DFT results

(001)-oriented polar orthorhombic Hf0.5Zr0.5O2 (space group Pca2_1) between short-circuited (0001)-oriented ruthenium electrodes, 8 cation planes thick, ordered alloy, hcp Ru strained to fit the film, abrupt single-domain model, polarization counted from cubic fluorite, polarized from bottom to top, with one O moved from the film's outermost layer into the electrode at the top interface, one per 79 Å², neutral cell by r2SCAN+rVV10 (remark: not checked against measurements; the electrode is strained by up to 5.9%) => number of electrons donated by the defect to the bottom electrode's own atoms (Bader analysis) 0.00, net electrons gained by the top electrode's host atoms from the defect (QTAIM) -0.07, Bader partial charge of the migrated O -0.89 e, d_pen of the moved O past the electrode's first metal plane 1.18 angstrom